First-principles data

r2SCAN+rVV10 run on tetratin triphosphide (Sn4P3) (R-3m) finished: volume = 23 Å³/atom